W(110) on MgGa2O4(001) (spinel structure); r²SCAN+rVV10 (remark: this method failed a lab check: a work of adhesion's change between two substrates); work of separation: 1.36 J m-2; W_adh (upper limit 2 × metal surface energy): 1.36 J m-2; equilibrium contact angle: 131 deg
cubic LaS (100)/B2 YbIn (100) interface; r²SCAN+rVV10; work of separation: 1.20 J m-2; shortest distance across the interface: 2.79 Å; Φ(LaS) − Φ(YbIn): -2.03 eV
Pm-3m NdZn(110) on R-3m B(01-12); r²SCAN+rVV10 with HSE06 band edges (remark: this method failed a lab check: a barrier's change between two metals on one substrate; 4f levels left out); n-type SBH: 1.31 eV; p-type SBH: 0.743 eV
hexagonal YSi2 (10-11) on polar orthorhombic ZrO2 (100); r²SCAN+rVV10 with HSE06 band edges (remark: this method failed a lab check: a barrier's change between two metals on one substrate); n-type SBH: 1.16 eV; p-type SBH: 4.34 eV
hexagonal C (0001)/TiO2 (110) [P42/mnm] interface; r²SCAN+rVV10; shortest distance across the interface: 2.96 Å; interface dipole Δ: -1.08 eV
Ca0.5Pb0.5TiO3/NaTaO3 interface on SrTiO3(001); a dielectric-dependent hybrid + SOC; valence band offset E_v(Ca0.5Pb0.5TiO3) − E_v(NaTaO3): 1.74 eV; computed band gap E_g of Ca0.5Pb0.5TiO3: 2.26 eV; computed band gap E_g of NaTaO3: 4.45 eV
D03 Fe3Si (100)/cubic SrO (100) interface; r²SCAN+rVV10; shortest distance across the interface: 1.87 Å; interface dipole Δ: 2.30 eV
hexagonal YGa2 (0001)/trigonal HfS2 (0001) interface; r²SCAN+rVV10; shortest distance across the interface: 2.57 Å; interface dipole Δ: -1.60 eV
R-3m Bi2Te2S(0001) on R-3m KPrO2(0001); r²SCAN+rVV10; work of separation: 0.265 J m-2; shortest distance across the interface: 3.53 Å; interface dipole Δ: 2.19 eV
rhombohedral Ni3Se2 (10-11)/hexagonal YSi2 (10-11) interface; r²SCAN+rVV10; work of separation: 1.52 J m-2; shortest distance across the interface: 2.19 Å; Φ(Ni3Se2) − Φ(YSi2): 0.493 eV
cubic AuZn (100)/orthorhombic Tl2BeF4 (001) interface; r²SCAN+rVV10 (remark: this method failed a lab check: work of separation); work of separation: 0.546 J m-2
InAs/GaSb on InAs(001); HSE06 + SOC; conduction band offset E_c(GaSb) − E_c(InAs): 0.898 eV; valence band offset E_v(InAs) − E_v(GaSb): -0.588 eV; computed band gap E_g of InAs: 0.300 eV; computed band gap E_g of GaSb: 0.610 eV; vs experiment: the interface of GaSb with InAs: conduction band offset 0.88 eV (in size), valence band offset 0.5 eV (GaSb's edge is the higher)
LaOI on Sb2Te3; r²SCAN+rVV10; binding energy between the layers: 11.5 meV Å⁻²; vdW gap width: 3.77 Å; interface dipole Δ: -0.0720 eV
orthorhombic NbB (001)/cubic Sr3SnO (110) interface, fit 3; r²SCAN+rVV10; work of separation: 1.11 J m-2; shortest distance across the interface: 2.75 Å; Φ(NbB) − Φ(Sr3SnO): 1.54 eV
face-centered cubic Pd (110)/orthorhombic ScAlN2 (110) [wurtzite (10-10)] interface; r²SCAN+rVV10 (remark: this method failed a lab check: work of separation); work of separation: 2.74 J m-2
film of orthorhombic MoO3 (100) on TiO2 (112) [I41/amd]; r²SCAN+rVV10 with HSE06 band edges; valence band offset E_v(MoO3) − E_v(TiO2): -1.78 eV; conduction band offset E_c(MoO3) − E_c(TiO2): -2.17 eV
film of orthorhombic GaO2H (100) on matlockite-type BaHCl (001); r²SCAN+rVV10 with HSE06 band edges; valence band offset E_v(GaO2H) − E_v(BaHCl): -2.26 eV; conduction band offset E_c(GaO2H) − E_c(BaHCl): -1.17 eV
F-43m SiGe(110) on Fm-3m PbTe(110); r²SCAN+rVV10 with HSE06 band edges; valence band offset E_v(SiGe) − E_v(PbTe): 0.209 eV; conduction band offset E_c(SiGe) − E_c(PbTe): 0.831 eV
monolayer Sb2Te2Se stacked on monolayer WSe2; HSE06 with r²SCAN's spin-orbit shift; computed band gap E_g of WSe2: 1.72 eV; computed band gap E_g of Sb2Te2Se: 0.762 eV
hexagonal BaNiO3 (10-10)/orthorhombic LaFeO3 (110) interface; r²SCAN+rVV10; work of separation: 1.14 J m-2; shortest distance across the interface: 2.50 Å; interface dipole Δ: -1.40 eV
tetragonal BaMoO4 (001)/tetragonal AlInP2 (112) [zincblende (110)] interface, fit 3; r²SCAN+rVV10; work of separation: 0.657 J m-2; shortest distance across the interface: 1.84 Å; interface dipole Δ: -1.68 eV
film of monoclinic In2Ge2O7 (010) on cubic C (111); r²SCAN+rVV10 with HSE06 band edges; conduction band offset E_c(In2Ge2O7) − E_c(C): -3.55 eV
tetragonal Sn (110)/β-DyH2 (111) interface; r²SCAN+rVV10; work of separation: 1.41 J m-2; shortest distance across the interface: 2.85 Å; Φ(Sn) − Φ(DyH2): 1.61 eV
ZrSi2O6 in C2/c, No. 15; r²SCAN; modulus of rigidity: 57 GPa; Young's modulus (Y): 144 GPa
LiPd4Cd8 in I4/mmm; r²SCAN; ρ_calc: 8.66 g/cc; decomposition energy (negative if stable): 27 meV/atom; cohesive energy (E_coh): 2.38 eV atom⁻¹; density of states at the Fermi energy: 0.36 per eV per atom
1L antimonene on a Ti3C2Cl2 electrode; r²SCAN+rVV10 with HSE06 band edges (remark: this method failed a lab check: a barrier's change between two contacts, against spectra); n-type SBH: 1.16 eV; p-type SBH: 0.305 eV
tetragonal CdAs2 (100)/hexagonal BaAgSb (11-20) interface, fit 2; r²SCAN+rVV10; work of separation: 1.24 J m-2; shortest distance across the interface: 2.59 Å; interface dipole Δ: 0.921 eV
Fm-3m Pt(111) on R-3m Bi2Te3(0001); r²SCAN+rVV10 (remark: this method failed a lab check: work of separation); work of separation: 1.59 J m-2
cubic PbSe (111)/mullite-type Bi2Al4O9 (010) interface; r²SCAN+rVV10; work of separation: 0.585 J m-2; shortest distance across the interface: 2.48 Å; interface dipole Δ: 0.498 eV
film of rhombohedral RbTbS2 (10-14) on tetragonal BaTiO3 (210); r²SCAN+rVV10 with HSE06 band edges (remark: 4f levels left out); valence band offset E_v(RbTbS2) − E_v(BaTiO3): 1.02 eV; conduction band offset E_c(RbTbS2) − E_c(BaTiO3): 0.864 eV
I4/mcm Hf2Si(001) on Fm-3m TiN(100); r²SCAN+rVV10; work of separation: 3.36 J m-2; shortest distance across the interface: 2.21 Å; Φ(Hf2Si) − Φ(TiN): 1.40 eV
Nb2PtS6 bilayer; r²SCAN+rVV10 (remark: this method failed a lab check: work of separation); work of separation: 0.351 J m-2